| crystal | symmetry | system | method | computed direct gap Eg,dir [eV] | expt. |
|---|---|---|---|---|---|
| La₂AgP₂O(110) slab | C2/m, No. 12 | 4.0-Å-thick slab | HSE | 1.155 | - |
| lithium strontium silver phosphide Li₂SrAg₂P₂ | R3̄m, No. 166 | (101̄1) surface, 11.0-Å-thick slab | MS-B86bl | 0.509 | - |
| rubidium lithium lead chloride RbLiPbCl₆ | P312, No. 149 | (112̄0) surface, 6.6-Å-thick slab | HSE | 3.123 | - |
| AuTe₂Cl(010) slab | Cm, No. 8 | 8.0-Å-thick slab | vdW-DF2 | 0.448 | - |
| sodium mercury selenide NaHgSe | C2/m, No. 12 | (010) surface, 8.0-Å-thick slab | HSE12 | 2.909 | - |
| BaMgAsF(100) slab | P4/nmm, No. 129 | 13.1-Å-thick slab | GGA-PBEsol | 1.442 | - |
| SrB₂C₂ | - | (100)-cut slab, ~8 Å thick ({110} of the parent tetragonal lattice) | HISS | 2.362 | - |
| BeCN2 | I-4m2 | (100) surface, 14.8 Å film | LDA | 3.980 | - |
| rubidium oxide Rb₂O | R3̄m, No. 166 | (112̄0) surface, 8.3-Å-thick slab | MGGAC | 0.817 | - |
| RbNaTeBr₆(112̄0) slab | P312, No. 149 | 14.7-Å-thick slab | HSE | 2.179 | - |
| SnGeO₄(001) slab | C2/m, No. 12 | 7.4-Å-thick slab | HSE12 | 4.801 | - |
| RbSb | P21/c | - | GGA-PBEsol | 0.681 | RbSb (P212121): band gap 0.88 eV |